First-principles data

Q: What does r2SCAN+rVV10 give for Bi1 Mo1 O5 Sm1 in P4/mmm, No. 123?
A: The V/N is 16.4 Å³ per atom.

Task: estimate the DFT (r2SCAN) result for H4 Ni1 Ta3 in R3c, No. 161.
Answer: V/N 9.5 Å³ per atom

Task: estimate the DFT (r2SCAN) result for Sc6SbO12 in R-3 (remark: the magnetic order is undecided).
Answer: net magnetic moment μ 0.05 μB/atom

Q: What does hybrid DFT (HSE06) give for Ag2 F2 K1 N2 Na1 O6 in Imm2, No. 44?
A: The calculated smallest direct band-gap energy E_g,dir is 3.78 eV.

Task: estimate the r2SCAN+rVV10 result for Cl7 Sb1 Zn1 in Fddd, No. 70.
Answer: E_form -1.08 eV/atom

Task: estimate the DFT (r2SCAN) result for the (310) skutterudite cobalt triarsenide surface (no spin) (remark: may be polar).
Answer: surface formation energy 1.36 J m⁻²

Q: What does r2SCAN+U give for O6 Ru1 V2 in Pbcn, No. 60?
A: The maximum on-site magnetic moment is 1.06 Bohr magnetons, the magnetic polarization J is 0.00 T, the magnitude of the spin polarisation P at the Fermi energy is 100 % and the min(E_non-FM) − E_FM is -39 meV per magnetic atom.

Task: estimate the DFT (r2SCAN) result for O6 Sc2 Si1 Sr1 in C2, No. 5.
Answer: E_form -3.49 eV/atom